| Crystal | Space group | Case | Functional | Remark | Result |
|---|---|---|---|---|---|
| 4H-CSi | - | complex formed by a scandium-on-silicon substitution and a chlorine-on-carbon substitution, 4H polytype, charge +1, spin 1/2, on the quasi-cubic site of C and the quasi-cubic site of Si, about Cs symmetry, nucleus: Sc with 4 C at 2.06 to 2.36 Å and 1 Cl at 2.49 Å, part of the defect, 4.11 Å from the atom with the most spin | PBEsol on HSE06 geometries | - | net spin on the atom (in its Voronoi cell) 0.004 electrons |
| monoclinic HfO2 | P21/c | La on Hf's site next to Ta on Hf's site, charge -1, spin 1/2, about C1 symmetry, nucleus: Hf with 7 O at 2.04 to 2.24 Å, 3.5 Å from the atom with the most spin | DD-PBE0 on HSE06 geometries | - | net spin on the atom (in its Voronoi cell) 0.003 electrons |
| diamond cubic Si | Fd-3m | Au on Si's site next to interstitial Li, charge 0, spin 1, about C3v symmetry, nucleus: Si with 3 Si at 2.35 to 2.36 Å, 1 Au at 2.45 Å and 1 Li at 2.70 Å, 2.45 Å from the atom with the most spin, mean of 3 alike | r²SCAN on HSE06 geometries | the ground state is unsure | net spin on the atom (in its Voronoi cell) 0.233 electrons |
| HfO4Si | I4_1/amd | complex formed by an oxygen vacancy defect and a lanthanum-on-hafnium substitution, charge 0, spin 1/2, about Cs symmetry, nucleus: Si with 3 O at 1.61 to 1.62 Å, with the most spin | HSE06 hybrid DFT | this charge is never the stable one | net spin on the atom (in its Voronoi cell) 0.553 electrons; net s spin on the atom (in its PAW sphere) 0.061 electrons; net p spin on the atom (in its PAW sphere) 0.119 electrons; net d spin on the atom (in its PAW sphere) 0.028 electrons |